Computed values

Calculations on CaAlSiO4F (C2/c) with r2SCAN yield an ε_inf of 2.78, an ionic dielectric constant of 6.28, an index of refraction (n) of 1.67, a linear birefringence of 0.036, a sub-bandgap reflectance of 0.063 and an electronic polarizability αe of 7.65 Å³ per formula unit.
Calculations on tetragonal CrO6PdSn (P4_2nm) with HSE06 yield an ε_inf of 7.37, an index of refraction (n) of 2.72, a linear birefringence of 0.126, a sub-bandgap reflectance of 0.213 and an electronic polarizability αe of 15.6 Å³ per formula unit.
Calculations on monoclinic BrMnS2Sb (C2/m) with r2SCAN+rVV10 and PBEsol+U yield an ε_inf of 8.72, an ionic dielectric constant of 21.4, an index of refraction (n) of 2.95, a linear birefringence of 0.524, a sub-bandgap reflectance of 0.244 and an electronic polarizability αe of 19.6 Å³ per formula unit.
Calculations on orthorhombic CrO8VW2 (Cmmm) with HSE06 yield an ε_inf of 5.86, an index of refraction (n) of 2.42, a linear birefringence of 0.205, a sub-bandgap reflectance of 0.173 and an electronic polarizability αe of 19.1 Å³ per formula unit.
With r2SCAN, we obtain for MgSb2O4 (P42/mbc) an ε_inf of 4.20, an ionic dielectric constant of 4.86, an index of refraction (n) of 2.05, a linear birefringence of 0.081, a sub-bandgap reflectance of 0.119 and an electronic polarizability αe of 13.3 Å³ per formula unit.
With HSE06, we obtain for AgGeTeO6 (C2/c) an ε_inf of 4.91, an index of refraction (n) of 2.22, a linear birefringence of 0.228, a sub-bandgap reflectance of 0.143 and an electronic polarizability αe of 14.5 Å³ per formula unit.
With r2SCAN, we obtain for monoclinic bismuth scandate (C2/m) (remark: has imaginary modes) an ε_inf of 5.21, an index of refraction (n) of 2.28, a linear birefringence of 0.073, a sub-bandgap reflectance of 0.153, an electronic polarizability αe of 9.97 Å³ per formula unit and a maximum polar LO phonon wavenumber of 632 cm^-1.
With HSE06, we obtain for LaAgTa2O7 (I-4m2) an ε_inf of 3.99, an index of refraction (n) of 2.00, a linear birefringence of 0.027, a sub-bandgap reflectance of 0.111 and an electronic polarizability αe of 19.3 Å³ per formula unit.
Calculations on monoclinic Mo5O16U (P2) with HSE06 yield an ε_inf of 6.00, an index of refraction (n) of 2.45, a linear birefringence of 0.612, a sub-bandgap reflectance of 0.176 and an electronic polarizability αe of 43.8 Å³ per formula unit.
Calculations on botallackite (copper oxychloride) with HSE06 yield an ε_inf of 3.22, an index of refraction (n) of 1.79, a linear birefringence of 0.055, a sub-bandgap reflectance of 0.081 and an electronic polarizability αe of 9.76 Å³ per formula unit. Experimentally, it has a refractive index of 1.8 (botallackite, at 589 nm, middle principal value). Experimentally, Cu2(OH)3Cl (atacamite, Pnma) has a size of the birefringence of 0.05 (at 589 nm).
With r2SCAN, we obtain for Li2CdSiO4 (Pmn21) an ε_inf of 3.05, an ionic dielectric constant of 3.89, an index of refraction (n) of 1.75, a linear birefringence of 0.069, a sub-bandgap reflectance of 0.074 and an electronic polarizability αe of 8.46 Å³ per formula unit.
With HSE06, we obtain for half-Heusler ErPtSb an ε_inf of 15.9, an index of refraction (n) of 3.99, a linear birefringence of 0.000, a sub-bandgap reflectance of 0.359 and an electronic polarizability αe of 13.8 Å³ per formula unit.
With HSE06, we obtain for monoclinic IrPSb (P2_1/c) an ε_inf of 16.1, an index of refraction (n) of 4.01, a linear birefringence of 0.161, a sub-bandgap reflectance of 0.361 and an electronic polarizability αe of 11.1 Å³ per formula unit.
Calculations on triclinic AgF6Sn (P-1) with HSE06 yield an ε_inf of 2.44, an index of refraction (n) of 1.56, a linear birefringence of 0.150, a sub-bandgap reflectance of 0.048 and an electronic polarizability αe of 9.02 Å³ per formula unit.
With r2SCAN, we obtain for orthorhombic HLiNd2O3 (Immm) an ε_inf of 4.94, an ionic dielectric constant of 19.6, an index of refraction (n) of 2.22, a linear birefringence of 0.121, a sub-bandgap reflectance of 0.144 and an electronic polarizability αe of 11.0 Å³ per formula unit.
Calculations on triclinic AgO14P4Ru2 (P-1) with PBEsol+U yield an ε_inf of 4.49, an index of refraction (n) of 2.12, a linear birefringence of 0.232, a sub-bandgap reflectance of 0.129, an electronic polarizability αe of 33.2 Å³ per formula unit and a maximum polar LO phonon wavenumber of 1197 cm^-1.
Calculations on tetragonal Ag4S4Zr (I-42m) with r2SCAN yield an ε_inf of 6.30, an ionic dielectric constant of 2.57, an index of refraction (n) of 2.51, a linear birefringence of 0.094, a sub-bandgap reflectance of 0.185 and an electronic polarizability αe of 31.8 Å³ per formula unit.
With r2SCAN, we obtain for monoclinic LiO8Ta3 (P2_1/c) an ε_inf of 4.69, an ionic dielectric constant of 22.9, an index of refraction (n) of 2.17, a linear birefringence of 0.070, a sub-bandgap reflectance of 0.136 and an electronic polarizability αe of 18.1 Å³ per formula unit.
With HSE06, we obtain for InNbO4 (P2/c) an ε_inf of 4.54, an index of refraction (n) of 2.13, a linear birefringence of 0.098, a sub-bandgap reflectance of 0.130 and an electronic polarizability αe of 9.37 Å³ per formula unit.
Calculations on monoclinic Cl6LiRb2V (C2/m) with r2SCAN+U and HSE06 yield an ε_inf of 2.90, an ionic dielectric constant of 5.59, an index of refraction (n) of 1.70, a linear birefringence of 0.011, a sub-bandgap reflectance of 0.068 and an electronic polarizability αe of 23.3 Å³ per formula unit.
With HSE06, we obtain for Cs2PoBr6 (Fm-3m) an ε_inf of 3.75, an index of refraction (n) of 1.94, a linear birefringence of 0.000, a sub-bandgap reflectance of 0.102 and an electronic polarizability αe of 37.5 Å³ per formula unit.
Calculations on MgSeO4 (Cmcm) with HSE06 yield an ε_inf of 2.74, an index of refraction (n) of 1.65, a linear birefringence of 0.027, a sub-bandgap reflectance of 0.061 and an electronic polarizability αe of 6.35 Å³ per formula unit.
Calculations on orthorhombic sodium tetrafluoroborate with r2SCAN yield an ε_inf of 1.75, an ionic dielectric constant of 2.34, an index of refraction (n) of 1.32, a linear birefringence of 0.007, a sub-bandgap reflectance of 0.019 and an electronic polarizability αe of 3.34 Å³ per formula unit. When it is measured, the refractive index is 1.301 (at 589 nm, least principal value).
Calculations on monoclinic MoN3Y (P2_1/m) with HSE06 yield an ε_inf of 6.62, an index of refraction (n) of 2.57, a linear birefringence of 0.208, a sub-bandgap reflectance of 0.194 and an electronic polarizability αe of 11.9 Å³ per formula unit.
With r2SCAN, we obtain for Sr7Hf(BO3)6 (R-3) an ε_inf of 2.98, an ionic dielectric constant of 7.93, an index of refraction (n) of 1.73, a linear birefringence of 0.021, a sub-bandgap reflectance of 0.071 and an electronic polarizability αe of 40.2 Å³ per formula unit.
Calculations on beta-cadmium oxalate with HSE06 yield an ε_inf of 2.83, an index of refraction (n) of 1.68, a linear birefringence of 0.257, a sub-bandgap reflectance of 0.065 and an electronic polarizability αe of 7.47 Å³ per formula unit.
Calculations on orthorhombic BiIn2O8Sb (Cmmm) with r2SCAN yield an ε_inf of 5.13, an ionic dielectric constant of 8.24, an index of refraction (n) of 2.27, a linear birefringence of 0.192, a sub-bandgap reflectance of 0.150 and an electronic polarizability αe of 21.3 Å³ per formula unit.
With r2SCAN, we obtain for tetragonal AlGaP2 (P-4m2) an ε_inf of 8.33, an ionic dielectric constant of 2.13, an index of refraction (n) of 2.89, a linear birefringence of 0.003, a sub-bandgap reflectance of 0.236 and an electronic polarizability αe of 13.8 Å³ per formula unit.
With r2SCAN+U and HSE06, we obtain for rhombohedral Ca3FeO6Rh (R-3c) an ε_inf of 4.58, an ionic dielectric constant of 11.2, an index of refraction (n) of 2.14, a linear birefringence of 0.376, a sub-bandgap reflectance of 0.132 and an electronic polarizability αe of 16.9 Å³ per formula unit.
Calculations on orthorhombic Ag6O4Sr (Pnna) with r2SCAN yield an ε_inf of 6.62, an ionic dielectric constant of 6.39, an index of refraction (n) of 2.57, a linear birefringence of 0.012, a sub-bandgap reflectance of 0.194 and an electronic polarizability αe of 28.1 Å³ per formula unit.
With r2SCAN, we obtain for monoclinic BaO8PtV2 (C2/m) an ε_inf of 4.54, an ionic dielectric constant of 6.08, an index of refraction (n) of 2.13, a linear birefringence of 0.239, a sub-bandgap reflectance of 0.131 and an electronic polarizability αe of 23.5 Å³ per formula unit.
Calculations on tetragonal AgI2Tl (I4/mcm) with r2SCAN and r2SCAN+rVV10 yield an ε_inf of 6.13, an ionic dielectric constant of 10.9, an index of refraction (n) of 2.48, a linear birefringence of 0.064, a sub-bandgap reflectance of 0.180 and an electronic polarizability αe of 19.8 Å³ per formula unit.